Simulation summary

1. AgCu2 (Cmcm): r2SCAN crystallographic density D_x 9.648 g/cm³, mean nearest-neighbour (NN) spacing 2.535 Å, lattice parameter along the a axis 8.624 Å, unit-cell parameter b 4.392 Å, c-axis length 4.271 Å, average Ag-site bond length (12 nearest neighbors) 2.723 Å
2. Y3MnAl3Pb2 (P-62m): r2SCAN crystallographic density D_x 6.627 g/cm³, mean nearest-neighbour (NN) spacing 2.833 Å, lattice parameter along the a axis 7.353 Å, c-axis length 4.372 Å, average Pb-site bond length (9 nearest neighbors) 3.086 Å